Compound & System & Method & Remark & B$_{VRH}$ [GPa] & Shear modulus (Voigt–Reuss–Hill average) [GPa] \\
\hline
Pca2₁ HfO$_{2}$ with 3.12% Nb on cation sites and 1.56% N on anion sites & cell and ions relaxed to zero stress, single Hf$_{31}$NbO$_{63}$N SQS cell & r2SCAN & not checked against measurements & 219 & 118 \\
polar orthorhombic (Pca21) HfO$_{2}$ with Ca on 6.25% of the cation sites and Mo on 6.25% of the cation sites & cell and ions relaxed to zero stress, single Hf$_{28}$Ca$_{2}$Mo$_{2}$O$_{64}$ SQS cell & PBEsol & not checked against measurements & 195 & 101 \\
polar orthorhombic (Pca21) ZrO$_{2}$ with Bi on 12.5% of the cation sites and compensating vacancies on 3.12% of the O sites & cell and ions relaxed to zero stress, single Zr$_{28}$Bi$_{4}$O$_{62}$ SQS cell & r2SCAN+rVV10 & not checked against measurements; uncertain, as one strain is very soft & 166 & 78 \\
polar orthorhombic (Pca21) HfO2 with Gd on 3.12% of the cation sites, Sc on 3.12% of the cation sites and compensating vacancies on 1.56% of the O sites & stress-free, one quasi-random Hf30GdScO63 cell & LDA & not checked against measurements & 232 & 111 \\
O-deficient, N-doped tetragonal Hf$_{0.5}$Zr$_{0.5}$O$_{2}$ (P42/nmc) with 9.38% N on anion sites and 4.69% compensating vacancies on O sites & cell and ions relaxed to zero stress, single Hf$_{16}$Zr$_{16}$O$_{55}$N$_{6}$ SQS cell & r2SCAN+rVV10 & not checked against measurements & 201 & 78 \\
tetragonal (P42/nmc) Hf$_{0.5}$Zr$_{0.5}$O$_{2}$:Y with Y at a cation-site fraction of 18.8% and compensating V_O at an O-site fraction of 4.69% & cell and ions relaxed to zero stress, single Hf$_{13}$Zr$_{13}$Y$_{6}$O$_{61}$ SQS cell & r2SCAN+rVV10 & not checked against measurements; the tetragonal cell is distorted, and is tetragonal only on average; nearer to cubic than to tetragonal & 205 & 89 \\
polar Pca2₁ phase of Hf$_{0.25}$Zr$_{0.75}$O$_{2}$ with 6.25 cat.% Ge & cell and ions relaxed to zero stress, single Zr$_{23}$Hf$_{7}$Ge$_{2}$O$_{64}$ SQS cell & r2SCAN & not checked against measurements & 184 & 89 \\
Sn-doped m-HfO$_{2}$ (P21/c), 37.5 cat% Sn & cell and ions relaxed to zero stress, single Hf$_{20}$Sn$_{12}$O$_{64}$ SQS cell & r2SCAN+rVV10 & not checked against measurements; the monoclinic phase is strongly distorted & 102 & 43 \\